Computed values

Crystal	Case	Method	Remark	Core-level Zn 2p binding-energy shift (relative to its element's mean in the defect-free film) [eV]
InGaZnO4 in a low-density amorphous state at 5.24 g/cm³	Zn atom (neighbours O at 1.93, 1.93, 1.95 and 2.17 Å; nearest metal Ga at 2.85 Å; 2.53 Å from the defect) at interstitial H (charge +1; as a hydroxyl; nearest metals Ga at 2.5 Å, Zn at 2.5 Å, Zn at 2.9 Å, In at 3.1 Å and In at 3.4 Å)	r2SCAN ΔSCF	not checked against measurements; a learned potential made the glass; without the cell's charged background, about 0.2 eV higher per unit of positive charge	0.57